DFT results

- Te hopping along As(for O)-Si⁴⁺-CH2(for O) in amorphous SiO2, model E (around 31: Si-O-Si 120° and 120°): HSE06 defect formation energy E_form, taking the atom in crystalline silicon as the reference -1.74 eV, final-state energy relative to the initial state of the hop 1.56 eV, Em 3.54 eV
- H migration along As–Si⁴⁺–CH2 (As and CH2 each substituting for O) in amorphous SiO2 (model E, around site 31, Si–O–Si angles 120° and 120°): r2SCAN (VASP, relaxed, arrangements: 3) defect formation energy E_form, taking the atom in crystalline silicon as the reference -2.40 eV
- Mg hopping along O-Sn(for Si⁴⁺)-O at a Si(110)/SiO2 interface, model B (around 20: Si-O-Si 138° and 142°): HSE06 (VASP, on relaxed structures, arrangements: 3) defect formation energy E_form, taking the atom in crystalline silicon as the reference -5.95 eV
- Si⁰–Si²⁺–O hop of oxygen in model A of the interface between (001) silicon and SiO2 (entry path 12, Si–Si bond length 2.33 Å, Si–O–Si bond angle 138°): r2SCAN (VASP, relaxed, cutoff ev: 600, force limit: 0.03, mesh: 4) defect formation energy E_form, taking the atom in crystalline silicon as the reference -0.48 eV
- F diffusion jump along Si³⁺-O-Si³⁺ bridge 13 in SiO2/Si(110) interface model D (∠Si-O-Si = 137°): HSE06 (VASP, on a learned potential's structure, mesh: 2) defect formation energy E_form, taking the atom in crystalline silicon as the reference -2.16 eV
- Na hopping along O-Si⁴⁺-O in amorphous SiO2, model D (around 18: Si-O-Si 116° and 148°): r2SCAN (CP2K, relaxed) defect formation energy E_form, taking the atom in crystalline silicon as the reference -2.26 eV
- Br hopping along Si³⁺-Si³⁺-O in amorphous SiO2 with an oxygen vacancy (entry 3: Si-Si 2.32 Å, Si-O-Si 119°): HSE06 defect formation energy E_form, taking the atom in crystalline silicon as the reference -1.95 eV
- Si⁰–Si²⁺–O pathway for silicon migration in model D of the Si(110)–SiO2 interface (case 40: r_Si–Si = 2.34 Å, θ_Si–O–Si = 140°) strained by -0.1%: HSE06 (VASP, on a learned potential's structure, mesh: 2) defect formation energy E_form, taking the atom in crystalline silicon as the reference 3.71 eV
- P hopping along Si⁰-Si³⁺-O at a Si(001)/SiO2 interface, model A (entry 2: Si-Si 2.33 Å, Si-O-Si 124°): HSE06 defect formation energy E_form, taking the atom in crystalline silicon as the reference 1.63 eV
- single As atom moving along the O–Si⁴⁺–O linkage around site 20 (θ(Si–O–Si) = 138°, 147°) at the model B Si(111)–SiO2 interface: HSE06 (VASP, on relaxed structures) defect formation energy E_form, taking the atom in crystalline silicon as the reference 3.05 eV
- argon diffusion via Si⁰–Si³⁺–O in thick Si(001)/SiO2 interface model F (entry 7: d(Si–Si) = 2.35 Å, ∠Si–O–Si = 131°): PET-MAD (a learned potential, repeats: 2x2x1) defect formation energy E_form, taking the atom in crystalline silicon as the reference -6.67 eV
- sulfur migration along Ge-Si¹⁺-O with germanium in place of Si⁰ in model C of the Si(110)/SiO2 interface (entry 45: Si-Si distance 2.39 Å, Si-O-Si angle 141°): HSE06 defect formation energy E_form, taking the atom in crystalline silicon as the reference -0.58 eV, final-state energy relative to the initial state of the hop 1.34 eV, Em 1.72 eV
- antimony diffusion along the Si³⁺–O–Si⁴⁺ bridge (no. 6, bond angle 131°) in SiO2/Si(110) interface model A: HSE06 defect formation energy E_form, taking the atom in crystalline silicon as the reference 2.91 eV, final-state energy relative to the initial state of the hop 0.400 eV, Em 0.61 eV
- Si⁰ → Si²⁺ → O hop of B in Si(001)/SiO2 interface model B (entry 29, d_Si-Si = 2.36 Å, θ_Si-O-Si = 143°, strain ε = -1.2%): HSE06 (VASP, on relaxed structures, arrangements: 3) defect formation energy E_form, taking the atom in crystalline silicon as the reference 2.06 eV
- interfacial Si migration in Si(001)/SiO2 (model A, entry 1, route Si(0)-Ge-O, Ge-substituted Si(+3) site, Si-Si = 2.39 Å, Si-O-Si = 118 deg): HSE06 defect formation energy E_form, taking the atom in crystalline silicon as the reference 3.58 eV, final-state energy relative to the initial state of the hop -0.330 eV, Em 1.22 eV
- diffusion of bismuth via Si⁰–Si²⁺–O in Si(001)/SiO2 interface model B (entry 64, d(Si–Si) = 2.35 Å, ∠Si–O–Si = 160°): HSE06 (CP2K, on relaxed structures) defect formation energy E_form, taking the atom in crystalline silicon as the reference 3.71 eV